First-principles data

Formula, Space group, Theory, Shear modulus G [GPa], Young's modulus E [GPa], Poisson coefficient, D_calc [g cm⁻³], Bulk modulus −V(∂P/∂V) [GPa], Universal anisotropic index, measured
In1 Ni2 U2, P4/mbm, r²SCAN, 36.1, 96.9, 0.34, 11.9, 103, 1.0, -
HfRu4Zn2Ge, P4/mmm, r²SCAN, 97.7, 254, 0.30, 11.5, 212, 0.21, -
Co1 O2, Pnnm, r²SCAN+U, 152, 378, 0.24, 6.03, 244, 0.46, -
Ba6 Ni5 O15, R32, r²SCAN+U, 51.2, 133, 0.30, 6.21, 108, 0.49, -
Pd2 Pt1 Rh1, P6_3/mmc, r²SCAN, 74.0, 199, 0.34, 14.3, 211, 0.42, -
As2 Cu1 In3 Te2, P-4m2, r²SCAN+rVV10, 24.7, 64.6, 0.31, 5.82, 55.8, 0.73, -
La1 S5 Y4, Immm, r²SCAN, 46.0, 119, 0.29, 4.95, 96.0, 2.7, -
Al3 Si2 Tm2, C2/m, r²SCAN, 73.8, 177, 0.20, 6.15, 96.9, 0.20, -
Al4 Pd1 Sc1, Cmcm, r²SCAN, 52.5, 135, 0.28, 4.17, 102, 0.46, -
Cu4 Fe1 Pd5, P4/mmm, r²SCAN, 49.4, 136, 0.37, 10.5, 175, 6.1, -
LaRhPtP2, P4/nmm, r²SCAN, 67.0, 176, 0.31, 9.44, 154, 0.16, -
Nb1 O6 Sr2 V1, I4/m, r²SCAN+U, 94.1, 238, 0.27, 5.54, 170, 0.19, -
Ge2 La1 Ru1 Si1, I4mm, r²SCAN, 56.7, 145, 0.28, 7.10, 108, 0.03, -
Hg1 In2 Se4, I-4, r²SCAN+rVV10, 15.9, 41.2, 0.30, 6.20, 33.8, 1.3, density = 6.3 g/cm³ (defect chalcopyrite)
K2 O5 Te2, P2_1/c, r²SCAN, 17.4, 44.2, 0.27, 4.24, 31.7, 0.29, -
Ba1 Ca1 Sn2, Cmcm, r²SCAN, 23.0, 56.6, 0.23, 5.03, 33.5, 0.55, -